Q: What does r²SCAN+rVV10 give for the reaction C2H5* + H* → C2H6(g) (recombinative desorption) at two top atoms that face each other across a trough (Al-C2H5 and N-H) on otherwise clean AlN(10-10) (1.23 nm² cell) (remark: its k-points omit Γ, so the gap may be too wide)?
A: The ε$_{HOMO}$ of the product slab relative to the vacuum level after removal of any volatile product is -5.84 eV and the slab ε$_{LUMO}$ referenced to the vacuum level (after the step, any evolved gas removed) is -2.42 eV.